crystal & symmetry & system & method & remark & surface energy σ [J/m²] \\
\hline
(11-20)-oriented InGa$_{2}$B$_{2}$Sb$_{5}$ surface & R3m & 6.1 Å thick layer & optPBE-vdW & doubtful: it includes the strain energy of another functional's geometry & 0.36 \\
(010)-oriented Ba$_{2}$CN$_{2}$I$_{2}$ surface & C2/m & 11.9 Å thick layer & HISS & doubtful: it includes the strain energy of another functional's geometry & 0.26 \\
(010)-oriented Ti$_{2}$AgAl$_{3}$ surface & Cmmm & 18.6 Å thick layer & DFT-LDA & doubtful: it includes the strain energy of another functional's geometry & 2.11 \\
(100)-oriented CrAl$_{4}$ surface & I4/m & 9.7 Å thick layer & SevenNet-l3i5 (machine-learned potential) & - & 1.43 \\
NbSeI & F-43m & (001) surface, 10.7 Å film & PET-MAD-S 1.6 (machine-learned potential) & - & 0.17 \\
(11-20)-oriented BaLa$_{2}$Pt surface & R-3m & 6.3 Å thick layer & HISS & doubtful: it includes the strain energy of another functional's geometry & 0.65 \\
(110)-oriented GdAg$_{2}$ surface & I4/mmm & 13.0 Å thick layer & MACE-MPA-0 (machine-learned potential) & - & 0.79 \\
(11-20)-oriented ZrCuSn surface & P-6m2 & 4.4 Å thick layer & HSE06 hybrid DFT & doubtful: it includes the strain energy of another functional's geometry & 1.42 \\
(110)-oriented Mg$_{5}$ZnGa$_{4}$ surface & P4/mmm & 7.0 Å thick layer & DFT (PBEsol) & doubtful: the cells may differ in a second way, such as a distortion that only some of them made, so their differences needn't come from the stated change & 0.73 \\
TiRh3 & Pm-3m & (111) surface, 8.8 Å film & HSE06 hybrid DFT & doubtful: it includes the strain energy of another functional's geometry & 2.34 \\
(010)-oriented SnZrS$_{3}$ surface & Pnma & 5.5 Å thick layer & SG4 & doubtful: it includes the strain energy of another functional's geometry & 0.54 \\
(110)-oriented half-Heusler TiNiSb surface & - & 8.3 Å thick layer & HISS & doubtful: it includes the strain energy of another functional's geometry & 1.29 \\
(10-10)-oriented V$_{2}$Fe$_{3}$Si surface & P6$_{3}$/mmc & 12.0 Å thick layer & MACE-MPA-0 (machine-learned potential) & - & 2.71 \\
TaIr & I41/amd & (001) surface, 10.4 Å film & r2SCAN meta-GGA & - & 2.89 \\
(010)-oriented La$_{2}$Mo$_{2}$C$_{3}$ surface & C2/m & 5.1 Å thick layer & r2SCAN meta-GGA & - & 1.62 \\
CaSc2Pd2 & P4/mbm & (100) surface, 7.8 Å film & optPBE-vdW & doubtful: it includes the strain energy of another functional's geometry & 1.18 \\